DFT results

compound & space group & theory & result \\
\hline
Ca3Ni2P4Zn2 & P-3m1 & r2SCAN & Ca 3d partial density of states at the Fermi level per eV per Ca atom 0.14; Ni 3d partial density of states at the Fermi level per eV per Ni atom 1.02; Zn 3d partial density of states at the Fermi level per eV per Zn atom 0.002; P 3p partial density of states at the Fermi level per eV per P atom 0.27 \\
Ba3Rh2Hg2 & C2/m & r2SCAN & Ba 5d partial density of states at the Fermi level per eV per Ba atom 0.70; Rh 4d partial density of states at the Fermi level per eV per Rh atom 0.85; Hg 5d partial density of states at the Fermi level per eV per Hg atom 0.010 \\
NPtTi3 & I4/mcm & r2SCAN & Ti 3d partial density of states at the Fermi level per eV per Ti atom 0.69; Pt 5d partial density of states at the Fermi level per eV per Pt atom 0.21; N 2p partial density of states at the Fermi level per eV per N atom 0.033 \\
HfZr3V8 & R3m & r2SCAN & Hf 5d partial density of states at the Fermi level per eV per Hf atom 1.43; Zr 4d partial density of states at the Fermi level per eV per Zr atom 1.34; V 3d partial density of states at the Fermi level per eV per V atom 1.16 \\